DFT results

With r2SCAN ΔSCF, we obtain for an In atom (with a share of the trapped electrons; neighbours O at 2.13, 2.16, 2.16 and 2.58 Å; nearest metal Zn at 2.59 Å; 2.55 Å from the defect) at an O vacancy holding one H (charge -1; as H on metal; the missing O was bonded to 1 In, 1 Ga and 1 Zn; nearest metals Ga at 1.8 Å, Zn at 2.1 Å, In at 2.6 Å, Zn at 3.0 Å and Ga at 3.2 Å) in amorphous In-Ga-Zn oxide (In:Ga:Zn = 1:2:1) (remark: not checked against measurements; a learned potential made the glass; it may ionize in a larger cell; metals trap two of the electrons, and in HSE06 such forms are almost never as stable as charge +1; without the cell's charged background, about 0.2 eV higher per unit of positive charge) an In 3d XPS binding energy shift vs. the mean over In atoms in the defect-free film of -0.81 eV.